Calculated properties

Sn, (001) film, about 9 Å thick, with Bi for the outermost Sn by WC → electronic DOS in a window of about ±0.2 eV centered on the Fermi energy 0.553 states/eV per atom
(10$\bar{1}$0) trigonal ZrTi$_2$C$_3$ surface [P$\bar{3}$m1], 5.5 Å slab by r2SCAN → electronic DOS in a window of about ±0.2 eV centered on the Fermi energy 0.755 states/eV per atom
(010) orthorhombic NaCd surface [Pmmn], 7.8 Å slab by LDA (remark: doubtful) → electronic DOS in a window of about ±0.2 eV centered on the Fermi energy 0.380 states/eV per atom
(100) tetragonal CeFeCoP$_2$ surface [I$\bar{4}$m2], 7.5 Å slab by PBE (remark: doubtful) → electronic DOS in a window of about ±0.2 eV centered on the Fermi energy 1.310 states/eV per atom
(010) orthorhombic ZrTiNbN$_3$ surface [Imm2], 8.9 Å slab by PBE → electronic DOS in a window of about ±0.2 eV centered on the Fermi energy 0.505 states/eV per atom
(100) tetragonal LiFeP surface [P4/nmm], 3.7 Å slab by PBEsol (remark: doubtful) → electronic DOS in a window of about ±0.2 eV centered on the Fermi energy 1.031 states/eV per atom
(100) tetragonal NbGeSb surface [P4/nmm], 5.5 Å slab by PBEsol → electronic DOS in a window of about ±0.2 eV centered on the Fermi energy 0.930 states/eV per atom
zirconium disilicide (ZrSi$_2$), (110) slab, around 7 Å in thickness by r2SCAN (remark: doubtful) → electronic DOS in a window of about ±0.2 eV centered on the Fermi energy 0.349 states/eV per atom
monoclinic CoNiGeSi [P2$_1$/m] by r2SCAN → electronic DOS in a window of about ±0.2 eV centered on the Fermi energy 0.336 states/eV per atom
W3Mo [R-3m], (0001) surface, 5.5 Å film by PBEsol → electronic DOS in a window of about ±0.2 eV centered on the Fermi energy 0.985 states/eV per atom
rock-salt titanium monocarbide by BLYP → electronic DOS in a window of about ±0.2 eV centered on the Fermi energy 0.151 states/eV per atom, mean carrier speed at the Fermi energy 5.586 10⁵ m/s
monoclinic Ge$_7$C [Cm] by PBE+D3 → electronic DOS in a window of about ±0.2 eV centered on the Fermi energy 0.072 states/eV per atom
trigonal HfTi$_2$C$_3$ [P$\bar{3}$m1] by r2SCAN → electronic DOS in a window of about ±0.2 eV centered on the Fermi energy 0.128 states/eV per atom
Ge3C [P-6m2], (11-20) surface, 3.6 Å film by PBE (remark: doubtful) → electronic DOS in a window of about ±0.2 eV centered on the Fermi energy 0.280 states/eV per atom
zirconium mononitride (ZrN), (10$\bar{1}$0) slab, around 11 Å in thickness by PBE → electronic DOS in a window of about ±0.2 eV centered on the Fermi energy 0.405 states/eV per atom
manganese monoboride (MnB), (001) slab, approximately 8 Å thick, with Cr on the outermost Mn sites by revPBE → electronic DOS in a window of about ±0.2 eV centered on the Fermi energy 0.667 states/eV per atom, spin polarization near the Fermi level 32.52 %, maximum spin magnetic moment on a single atom 1.923 Bohr magnetons
Ruddlesden-Popper Ba$_2$RuO$_4$ by PBE → electronic DOS in a window of about ±0.2 eV centered on the Fermi energy 0.481 states/eV per atom, spin polarization near the Fermi level -9.16 %, maximum spin magnetic moment on a single atom 0.850 Bohr magnetons
orthorhombic ordered W$_{0.5}$Mo$_{0.5}$ [Cmmm] by PBE → electronic DOS in a window of about ±0.2 eV centered on the Fermi energy 0.539 states/eV per atom
monoclinic Ti$_3$Mo$_4$ [C2/m] by PBE → electronic DOS in a window of about ±0.2 eV centered on the Fermi energy 1.108 states/eV per atom
anatase iridium dioxide [I4$_1$/amd] by PBEsol → electronic DOS in a window of about ±0.2 eV centered on the Fermi energy 0.593 states/eV per atom
orthorhombic HfTaNbC$_3$ [Imm2] by PBEsol → electronic DOS in a window of about ±0.2 eV centered on the Fermi energy 0.294 states/eV per atom
orthorhombic BaZrTe$_6$ [Amm2], 2D sheet, 1L nanosheet by r2SCAN → electronic DOS in a window of about ±0.2 eV centered on the Fermi energy 0.346 states/eV per atom
rhombohedral ordered PtS$_{0.5}$Te$_{0.5}$ [R3m], 2D sheet, 1L nanosheet by PBE+D3(BJ) → electronic DOS in a window of about ±0.2 eV centered on the Fermi energy 0.544 states/eV per atom
Ti3Cr3S [Cm], (010) surface, 3.8 Å film by LDA (remark: doubtful) → electronic DOS in a window of about ±0.2 eV centered on the Fermi energy 1.636 states/eV per atom